| formula | symmetry | system | functional | remark | result |
|---|---|---|---|---|---|
| amorphous SiO2 with a surface OH density of 4.1 nm⁻² | - | band of the umbrella of CH3 bonded to N (3 modes per cell) at the reacting site after the step O-H* + Hf(NEtMe)4 → O-Hf(NEtMe)3* + HNEtMe, computational cell 1.5 nm² in area | rev-vdW-DF2 | such values missed their lab check in r2SCAN+rVV10; one small patch, and a learned potential made the glass; the product may have lower forms | intensity-weighted band centre (harmonic) 1402 cm-1 |
| β-Si3N4(0001) with 6.0 Si-H and 6.0 NH per nm² | - | band of the bend of SiH bonded to three N (the lower in wavenumber of 2 such; 15 modes per cell), computational cell 1.5 nm² in area | rev-vdW-DF2 | such values missed their lab check in r2SCAN+rVV10 | intensity-weighted band centre (harmonic) 824 cm-1 |
| hydroxylated (0001) surface of α-Al2O3 at a bridging OH coverage of 15.3 nm⁻² | - | band of the O-H stretch of hydrogen-bonded OH bonded to two Al and Hf (2 modes per cell) at the reacting site before the step O-H* + O-HfCl3* → (O)2HfCl2* + HCl (earlier: HfCl4 binds at O-H and loses Cl as HCl), computational cell 1.4 nm² in area | r²SCAN+rVV10 | such values missed their lab check in r2SCAN+rVV10 | intensity-weighted band centre (harmonic) 3385 cm-1; harmonic frequency with H replaced by D 2464 cm-1 |
| gaseous InBrI⁻ | - | singlet, anion of: bromoiodoindium | ωB97X-D3(BJ) | - | harmonic wavenumber of normal mode 1 of 3 in order of increasing frequency 52 cm-1; harmonic wavenumber of normal mode 2 of 3 in order of increasing frequency 145 cm-1; harmonic wavenumber of normal mode 3 of 3 in order of increasing frequency 178 cm-1 |
| gaseous SeH(SH)⁻ | - | doublet, anion of: hydrido(sulfanyl)selenium | ωB97X-D3(BJ) | - | harmonic wavenumber of normal mode 1 of 6 in order of increasing frequency 191 cm-1; harmonic wavenumber of normal mode 2 of 6 in order of increasing frequency 202 cm-1; harmonic wavenumber of normal mode 3 of 6 in order of increasing frequency 373 cm-1; harmonic wavenumber of normal mode 4 of 6 in order of increasing frequency 425 cm-1; harmonic wavenumber of normal mode 5 of 6 in order of increasing frequency 2476 cm-1; harmonic wavenumber of normal mode 6 of 6 in order of increasing frequency 2757 cm-1 |
| clean Si(111)-2×2 with adatoms | - | band of the twist of SiH2 bonded to Cl and Si (one mode per cell) at the reacting site after the step SiH2Cl2(g) → SiH2Cl* + Cl* (at an adatom and the nearest rest atom (bare Si and bare Si)), computational cell 1.5 nm² in area | PBEsol | the product may have lower forms | harmonic frequency ω 647 cm-1 |
| cubic GaP | - | Va_Ga–H_i, charge 0, C3v symmetry, local vibrational mode: the highest of 2, mainly a stretch of P-H | HSE06 at r²SCAN's lattice | - | harmonic frequency calculated in the 64-atom host supercell with one k-point 2382 cm-1 |
| gaseous SiO(OH) | - | name: hydroxooxosilicon | ωB97X-D3(BJ) | - | harmonic wavenumber of normal mode 1 of 6 in order of increasing frequency 294 cm-1; harmonic wavenumber of normal mode 2 of 6 in order of increasing frequency 396 cm-1; harmonic wavenumber of normal mode 3 of 6 in order of increasing frequency 769 cm-1; harmonic wavenumber of normal mode 4 of 6 in order of increasing frequency 892 cm-1; harmonic wavenumber of normal mode 5 of 6 in order of increasing frequency 1210 cm-1; harmonic wavenumber of normal mode 6 of 6 in order of increasing frequency 3844 cm-1 |
| α-GaN | - | N_Ga defect, charge +2, Cs symmetry, local vibrational mode: the highest of 7, mainly a stretch of N-N | r2SCAN | - | harmonic frequency ω 1153 cm-1; harmonic vibrational frequency with the defect's ¹⁴N replaced by ¹⁵N 1130 cm-1; harmonic frequency with ¹⁵N substituted for ¹⁴N at an N site 1.30 Å from the defect N atom 1140 cm-1 |
| hydroxylated monoclinic HfO2(-111), with 2.3 terminal OH and 2.3 bridging OH per nm² | - | band of the antisymmetric W-F stretch of F bonded to W (one mode per cell) at the reacting site after the step O-H* + WF6 → O-WF5* + HF, 1.3 nm² cell | PBEsol | such values missed their lab check in r2SCAN+rVV10; the product may have lower forms | harmonic frequency ω 640 cm-1 |
| β-Ga2O3 | C2/m | In on Ga's site next to interstitial H, charge +1, at a 6-fold site of Ga, C1 symmetry, local vibrational mode: the 3rd highest of 3, a bend or wag of H across its bond to O | RPBE at r²SCAN's lattice | may lie within the host's longitudinal optical band | harmonic frequency calculated in the 80-atom host supercell with one k-point 902 cm-1 |
| gaseous SnHF2 | - | name: difluorohydridotin | ωB97X-D3(BJ) | - | harmonic wavenumber of normal mode 1 of 6 in order of increasing frequency 177 cm-1; harmonic wavenumber of normal mode 2 of 6 in order of increasing frequency 488 cm-1; harmonic wavenumber of normal mode 3 of 6 in order of increasing frequency 509 cm-1; harmonic wavenumber of normal mode 4 of 6 in order of increasing frequency 618 cm-1; harmonic wavenumber of normal mode 5 of 6 in order of increasing frequency 623 cm-1; harmonic wavenumber of normal mode 6 of 6 in order of increasing frequency 1773 cm-1 |